1. Ba₃In₂O₆(001) (I4/mmm)/ZrO₂(111) (Fm-3m) stack: r2SCAN+rVV10 work of separation 0.93 J/m², shortest distance across 2.14 Å, interface dipole -2.92 eV
2. GaN(10-10) covered by VP: r²SCAN interface energy 1.95 J/m²